ZrCuSiAs in No. 129, P atom occupying an As lattice site (PAs), on 1 of 8 sublattice sites / PBE / density of states within about 0.4 eV of the Fermi level: 0.196 states/eV per atom
W3Ti2SiC6 in P-62m / PBEsol / density of states within about 0.4 eV of the Fermi level: 0.367 states/eV per atom
vanadium dioxide(B) in No. 12 / PBE / density of states within about 0.4 eV of the Fermi level: 0.413 states/eV per atom / spin polarisation near the Fermi level: 92.36 % / largest spin moment on one atom: 0.897 μB
hexagonal close-packed osmium / PBE / density of states within about 0.4 eV of the Fermi level: 0.605 states/eV per atom
IrPdSi<sub>2</sub> in No. 31 / LDA / density of states within about 0.4 eV of the Fermi level: 0.198 states/eV per atom
TaPbSeS in No. 157 / LDA (remark: doubtful) / density of states within about 0.4 eV of the Fermi level: 0.318 states/eV per atom
CoNiCu<sub>2</sub>Al<sub>6</sub> in No. 156, Cd atom occupying a Cu lattice site (CdCu) (next to 8 Al and 3 Co), on 1 of 6 sublattice sites / r2SCAN+SOC / density of states within about 0.4 eV of the Fermi level: 0.203 states/eV per atom
Hf<sub>2</sub>IrPtSi<sub>2</sub> in No. 26, Ag atom occupying a Pt lattice site (AgPt), on 1 of 4 sublattice sites / PBEsol / density of states within about 0.4 eV of the Fermi level: 0.429 states/eV per atom
A15 Mo<sub>3</sub>Ga in No. 223, Pb atom occupying a Ga lattice site (PbGa), on 1 of 8 sublattice sites / LDA / density of states within about 0.4 eV of the Fermi level: 0.483 states/eV per atom
hafnium monocarbide (HfC) in No. 71 / PBE / density of states within about 0.4 eV of the Fermi level: 0.146 states/eV per atom
TiMoTe<sub>4</sub> in No. 187, Bi atom occupying a Mo lattice site (BiMo), on 1 of 4 sublattice sites / rev-vdW-DF2 / density of states within about 0.4 eV of the Fermi level: 0.700 states/eV per atom
TaWSe<sub>4</sub> in No. 187, (0001) biaxial strain, ε<sub>∥</sub> = +0.5% / LDA / density of states within about 0.4 eV of the Fermi level: 0.367 states/eV per atom
YSc<sub>2</sub>N<sub>3</sub> in No. 164, neutral Y on the Sc site (YSc), 24-atom simulation cell / PBEsol / density of states within about 0.4 eV of the Fermi level: 0.042 states/eV per atom
RuNbO<sub>4</sub> in No. 65 / PBEsol / density of states within about 0.4 eV of the Fermi level: 0.652 states/eV per atom / spin polarisation near the Fermi level: -6.85 %
1T-PtSe2 in P-3m1, neutral Pt vacancy, 27-atom cell / PBEsol / density of states within about 0.4 eV of the Fermi level: 0.295 states/eV per atom
Zintl phase sodium thallide, In atom occupying a Tl lattice site (InTl), 12.5% In doping / PBE+D3(BJ) / density of states within about 0.4 eV of the Fermi level: 0.281 states/eV per atom
moncheite (platinum ditelluride) / r2SCAN+SOC / density of states within about 0.4 eV of the Fermi level: 0.350 states/eV per atom
AuCu in No. 187, neutral Au on the Cu site (AuCu), 36-atom simulation cell / PBE (remark: doubtful) / density of states within about 0.4 eV of the Fermi level: 0.308 states/eV per atom
HfZr<sub>4</sub>C<sub>2</sub>N<sub>3</sub> in No. 8, O atom occupying a C lattice site (OC) (next to 2 Hf and 4 Zr), on 1 of 6 sublattice sites / PBEsol / density of states within about 0.4 eV of the Fermi level: 0.265 states/eV per atom
HfTi2N3 in P2/m / PBEsol / density of states within about 0.4 eV of the Fermi level: 0.394 states/eV per atom
ordered Ge<sub>1.5</sub>Si<sub>1.5</sub>C in No. 156, Al atom occupying a Si lattice site (AlSi) (site 2 of 3), on 1 of 12 sublattice sites / PBE / density of states within about 0.4 eV of the Fermi level: 0.206 states/eV per atom
B1 zirconium mononitride, neutral interstitial C atom (C<sub>i</sub>), 32-atom simulation cell / PBE / density of states within about 0.4 eV of the Fermi level: 0.301 states/eV per atom
C40 vanadium disilicide in No. 181, Ti atom occupying a vanadium lattice site (Ti<sub>V</sub>), 16.7% Ti doping / PBE / density of states within about 0.4 eV of the Fermi level: 0.431 states/eV per atom
MnFe<sub>3</sub>Ni<sub>4</sub> in No. 139, Cr atom occupying a Fe lattice site (CrFe) (next to 4 Fe and 8 Ni), 16.7% Cr doping / r2SCAN / density of states within about 0.4 eV of the Fermi level: 0.864 states/eV per atom / spin polarisation near the Fermi level: -23.99 % / net spin moment of the cell: 27.5 μB / largest spin moment on one atom: 3.574 μB